Simulation summary

1. Li2Hf3ZrN6 (space group Cm): r²SCAN (remark: doubtful) me* 0.66 m_0
2. åkermanite-type CuO₇Si₂Sr₂, indium-for-copper substitution, 1 out of 4: r²SCAN M_tot per cell 2 Bohr magnetons, maximum local spin moment 0.572 Bohr magnetons
3. Li₅N₄Re (space group Pmmn), (010) face, 13.4 Å thick: HSE06 E_vac − E_CBM 1.36 eV
4. Nb2GeO6 (space group Cc), Bi substituting for Nb (site 2 of 2), 1 in 8: HSE06 unit-cell parameter a 17.16 Å, cell length b 4.982 Å, c 5.642 Å, average distance from the impurity site to the 6 nearest atoms 2.341 Å, per-atom volume change ΔV/V0 5.495 %
5. Al₂GaGd₃Ni₃ (space group Amm2): r²SCAN (remark: doubtful: it includes the strain energy of another functional's geometry) alloy formation enthalpy from the P6̄2m parent compounds GdNiAl and GdNiGa -2.868 meV atom⁻¹
6. Ir₄NiY₅ (space group P4/mmm), (110) face, 7.1 Å thick: r2SCAN+rVV10 surface energy per unit area 1.67 J/m^2
7. As₄La₂MgPd₃ (space group P4̄m2), neutral vacancy on the palladium sublattice (4-fold site), 40-atom simulation cell: HSE06 density of states within about 0.4 eV of the Fermi energy 0.273 states/eV per atom
8. CaSi₄Sr (space group P3̄m1), (112̄0) face, 3.9 Å thick: PET-OMat-S (machine-learned potential) (remark: doubtful) surface energy per unit area 0.76 J/m^2
9. aluminum (Al) (space group I4/mmm), (110) face, 10.0 Å thick: r²SCAN (remark: doubtful: it includes the strain energy of another functional's geometry) surface energy per unit area 1.10 J/m^2 [experiment: Al (Fm-3m): mean surface energy 0.98 J/m²]
10. Ca6ZrSe8 (space group Fm-3m), neutral H interstitial, 30-atom cell, from the pure elements: PBEsol ΔEf 1.52 eV
11. Sc5SiSe3S (space group Cm): r²SCAN calculated energy gap 0.00 eV
12. AlGaP₂ (space group C2), neutral phosphorus-on-gallium antisite (site 1 of 4), 32-atom simulation cell: r²SCAN average outward relaxation of the first-neighbor shell around the defect 0.026 Å, largest host-atom relaxation distance 0.048 Å
13. S₈Sn₃Ta (space group P3̄m1), neutral tantalum-on-tin antisite (site 1 of 2), 36-atom simulation cell, with respect to the elemental phases: SG4 (remark: doubtful: it includes the strain energy of another functional's geometry) ΔEf -1.40 eV
14. La2Ru2Ga2C (space group C2/m): MACE-MPA-0 (machine-learned potential) cell volume per atom 19.9 Å³ per atom
15. Ge₄SiSn (space group Pm): PBEsol density of states within about 0.4 eV of the Fermi energy 0.080 states/eV per atom
16. Br₄Fr₅I (space group Immm): PBEsol lowest optical phonon frequency at Γ (imaginary shown as negative) 17.83 cm⁻¹